Simulation summary

formula; space group; functional; result
SrMnRhO6; P312; r²SCAN; "mean Bader charge (Sr) 1.71 e; mean Bader charge (Mn) 2.01 e; mean Bader charge (Rh) 1.96 e; mean Bader charge (O) -0.95 e"
orthorhombic Mn2O5Sr2; Ima2; r²SCAN+U; "mean Bader charge (Sr) 1.60 e; mean Bader charge (Mn) 1.74 e; mean Bader charge (O) -1.34 e"
monoclinic Ca3O12SrTi4; Pm; r²SCAN; "mean Bader charge (Sr) 1.61 e; mean Bader charge (Ca) 1.61 e; mean Bader charge (Ti) 2.34 e; mean Bader charge (O) -1.32 e"
cubic ordered Hf0.5Ti0.5Fe2; F-43m; r²SCAN; "mean Bader charge (Hf) 1.33 e; mean Bader charge (Ti) 1.25 e; mean Bader charge (Fe) -0.65 e"
tetragonal ordered ZrIn0.8Al0.2; P4/mmm; r²SCAN; "mean Bader charge (Zr) 0.85 e; mean Bader charge (In) -0.85 e; mean Bader charge (Al) -0.83 e"
tetragonal MoNiV; P4/nmm; r²SCAN; "mean Bader charge (V) 0.92 e; mean Bader charge (Mo) -0.28 e; mean Bader charge (Ni) -0.64 e"
hexagonal CuSnY; P63/mmc; r²SCAN; "mean Bader charge (Y) 1.67 e; mean Bader charge (Cu) -0.57 e; mean Bader charge (Sn) -1.11 e"
trigonal Ba3Bi2FeO9; P-3m1; r²SCAN+U; "mean Bader charge (Ba) 1.60 e; mean Bader charge (Bi) 2.37 e; mean Bader charge (Fe) 1.94 e; mean Bader charge (O) -1.27 e"
trigonal Ge2InMgY; P3m1; r²SCAN; "mean Bader charge (Y) 1.72 e; mean Bader charge (Mg) 1.57 e; mean Bader charge (In) 0.20 e; mean Bader charge (Ge) -1.74 e"
rhombohedral CoMn3Na3S8; R-3m; r²SCAN; "mean Bader charge (Na) 0.85 e; mean Bader charge (Co) 0.86 e; mean Bader charge (Mn) 1.36 e; mean Bader charge (S) -0.94 e"
rhombohedral C4OTi5; R-3m; r²SCAN; "mean Bader charge (Ti) 1.78 e; mean Bader charge (C) -1.87 e; mean Bader charge (O) -1.46 e"
monoclinic Na5O6Pu; C2/m; r²SCAN; "mean Bader charge (Na) 0.87 e; mean Bader charge (Pu) 2.67 e; mean Bader charge (O) -1.17 e"
C8H7N3O3S; P-1; r²SCAN+rVV10; "mean Bader charge (C) 0.66 e; mean Bader charge (H) 0.08 e; mean Bader charge (O) -1.18 e; mean Bader charge (N) -0.93 e; mean Bader charge (S) 0.49 e"
rhombohedral O3TeY3; R-3; r²SCAN; "mean Bader charge (Y) 1.97 e; mean Bader charge (O) -1.47 e; mean Bader charge (Te) -1.39 e"
Sc5SiSe4; I4/m; r²SCAN; "mean Bader charge (Sc) 1.60 e; mean Bader charge (Si) -2.06 e; mean Bader charge (Se) -1.48 e"
tetragonal GaGe2Nb5; I4/mcm; r²SCAN; "mean Bader charge (Nb) 0.69 e; mean Bader charge (Ga) -0.92 e; mean Bader charge (Ge) -1.25 e"